Simulation summary

Formula  Symmetry  System  Theory  Result
PbMnF6  R-3  -  r²SCAN  lowest optical phonon at the zone centre (negative if imaginary) 85.24 cm⁻¹
tetragonal SrHfPd2  P4/mmm, tetragonal  -  MACE-MPA-0 (machine-learned potential)  lowest optical phonon at the zone centre (negative if imaginary) 67.37 cm⁻¹
hexagonal AuCuGa2O4  P-6m2, hexagonal  at 4 GPa  r²SCAN  lowest optical phonon at the zone centre (negative if imaginary) 47.60 cm⁻¹
tetragonal Y3Rh2Ag  P4/mmm, tetragonal  -0.75% biaxial strain in the (001) plane  r²SCAN  lowest optical phonon at the zone centre (negative if imaginary) 59.53 cm⁻¹
monoclinic InAsS3  C2/m, monoclinic  on the lattice of InSbS3  rVV10  lowest optical phonon at the zone centre (negative if imaginary) -125.9 cm⁻¹
Ti2TaMoNb2C6  C2  -  r²SCAN  lowest optical phonon at the zone centre (negative if imaginary) 78.60 cm⁻¹
monoclinic KY2NbO6  C2/m, monoclinic  on the lattice of KLa2NbO6  MACE-MPA-0 (machine-learned potential)  lowest optical phonon at the zone centre (negative if imaginary) -53.08 cm⁻¹
tetragonal Ba2MgS2I2  I4/mmm, tetragonal  -  BLYP+D3(BJ)  lowest optical phonon at the zone centre (negative if imaginary) 54.49 cm⁻¹
cubic AlN  F-43m, cubic  +3.6% shear strain between [001] and [110]  MEAM (force field)  lowest optical phonon at the zone centre (negative if imaginary) 800.4 cm⁻¹
monoclinic Cu3Si2  C2/m, monoclinic  -  PBEsol  lowest optical phonon at the zone centre (negative if imaginary) 125.5 cm⁻¹
monoclinic Rb2AuAgSe2  C2/m, monoclinic  -  PBEsol  lowest optical phonon at the zone centre (negative if imaginary) 19.41 cm⁻¹; mean electronic relative permittivity 4.862; long-wavelength refractive index (mean over directions) 2.205
monoclinic SiAs  C2/m  -  r2SCAN+D3(BJ)  lowest optical phonon at the zone centre (negative if imaginary) 68.74 cm⁻¹